Calculated properties

transition-state theory on rev-vdW-DF2//r2SCAN+rVV10 run on bare (111) face of copper, reaction Ru(EtCp)2 → C14H17Ru* + H* (by C-H scission; Ru(EtCp)2 = bis(ethylcyclopentadienyl)ruthenium) at a full inhibitor layer of 1-hexene (bound by BuCHCH2 → C6H11* + ½ H2; 2.7 per nm²), 1.48 nm² cell, gas at 10 Pa (remark: not checked against measurements; an unconfirmed saddle; with estimated vibrations) finished: Arrhenius activation energy of the reaction from the adsorbed state at 250 °C = 1.45 eV, log10 of the rate constant from the adsorbed state in s⁻¹ at 250 °C = -0.1, lg(k_rev/s⁻¹), T = 250 °C = 7.8, lg of the reactive collision probability at the surface at 250 °C = -12.0
transition-state theory on r2SCAN+rVV10 run on Ru(0001) surface covered by disordered RuO₂ with 3.8 OH/nm² (Ru native-oxide model), reaction O-H* + Mo(NtBu)2(NMe2)2 → O-Mo(NtBu)2(NMe2)* + HNMe2 (Mo(NtBu)2(NMe2)2 = bis(tert-butylimido)bis(dimethylamido)molybdenum), 1.57 nm² cell, gas at 10 Pa (remark: this method missed its lab check on sticking probabilities; a lower path may exist; includes a change of the surface's moments; one patch of a glass that a learned potential made) finished: Arrhenius activation energy of the reaction from the adsorbed state at 250 °C = 0.70 eV, log10(A / s⁻¹) for the reaction from the adsorbed state at 250 °C = 12.8, log10 of the rate constant from the adsorbed state in s⁻¹ at 250 °C = 6.0
transition-state theory on r2SCAN+rVV10 run on Mo native oxide, modeled as a-MoO₃ with 4.1 OH/nm², reaction Ru(EtCp)2 → C14H17Ru* + H* (by C-H scission; Ru(EtCp)2 = bis(ethylcyclopentadienyl)ruthenium) at a full inhibitor layer of bis(dimethylamino)dimethylsilane (bound by SiMe2(NMe2)2 + H* → SiC4H12N* + C2H7N; 2.0 per nm²), 1.46 nm² cell, gas at 10 Pa (remark: not checked against measurements; a structure isn't fully relaxed; from a constrained structure, not a true saddle; one patch of a glass that a learned potential made; with estimated vibrations) finished: Arrhenius activation energy of the reaction from the adsorbed state at 250 °C = 1.84 eV, log10(A / s⁻¹) for the reaction from the adsorbed state at 250 °C = 13.6, log10 of the rate constant from the adsorbed state in s⁻¹ at 250 °C = -4.1, lg(k_rev/s⁻¹), T = 250 °C = -0.3, log₁₀ of the forward reaction rate per surface site (s⁻¹) at 250 °C, back reaction ignored = -12.0
transition-state theory on rev-vdW-DF2//r2SCAN+rVV10 run on amorphous Si₃N₄ with 4.3×10¹⁴ cm⁻² NH₂ and 4.3×10¹⁴ cm⁻² NH, reaction N-H* + HfCl4 → N-HfCl3* + HCl at a full inhibitor layer of (3-aminopropyl)triethoxysilane (bound by APTES → SiC9H22NO3* + H*; 1.7 per nm²), 1.16 nm² cell, gas at 10 Pa (remark: not checked against measurements; its edge-sharing tetrahedra may be unusually reactive; one patch of a glass that a learned potential made; the reference layer relaxed to a lower form; the slab has a lower form; with estimated vibrations) finished: Arrhenius activation energy of the reaction from the adsorbed state at 250 °C = 1.36 eV, log10 of the rate constant from the adsorbed state in s⁻¹ at 250 °C = 0.1, lg of the reactive collision probability at the surface at 250 °C = -2.2